According to HSE06, orthorhombic Sc3Te4 [Pbam] has a theoretical band gap with spin-orbit coupling of 0.00 eV. At the r2SCAN level, W2Cr3Fe [R-3m] shows a theoretical band gap with spin-orbit coupling of 0.00 eV. According to r2SCAN, BaAu2Ga2 [P4/nmm] has a theoretical band gap with spin-orbit coupling of 0.00 eV. At the HSE06 level, Sr3Mg2Sb4 [C2/m] shows a theoretical band gap with spin-orbit coupling of 0.00 eV. At the r2SCAN level, monoclinic Y4Pt5Zn [C2/m] shows a theoretical band gap with spin-orbit coupling of 0.00 eV. At the r2SCAN level, monoclinic Y2CuSn2 [C2/m] shows a theoretical band gap with spin-orbit coupling of 0.00 eV. According to r2SCAN, trigonal HfCrAs2 [P-3m1] has a theoretical band gap with spin-orbit coupling of 0.00 eV. At the r²SCAN+rVV10 level, Mg6SnBi2 [Immm] shows a theoretical band gap with spin-orbit coupling of 0.00 eV. According to r2SCAN, orthorhombic V6WMo [Amm2] has a theoretical band gap with spin-orbit coupling of 0.00 eV. At the r2SCAN level, cubic ZrTaAl4 [F-43m] shows a theoretical band gap with spin-orbit coupling of 0.00 eV. According to HSE06, orthorhombic Mg2Pt5Si [Pbam] has a theoretical band gap with spin-orbit coupling of 0.00 eV. According to r2SCAN, tetragonal BaPtAl6 [P4/mmm] has a theoretical band gap with spin-orbit coupling of 0.00 eV. According to r2SCAN, Zr6SnSb [Amm2] has a theoretical band gap with spin-orbit coupling of 0.00 eV. According to r2SCAN, orthorhombic TaNiRuPt [Pmmm] has a theoretical band gap with spin-orbit coupling of 0.00 eV. According to r2SCAN, triclinic Mg3In2Sn6 [P-1] has a theoretical band gap with spin-orbit coupling of 0.00 eV. At the HSE06 level, InTe2 [Cmcm] shows a theoretical band gap with spin-orbit coupling of 0.00 eV.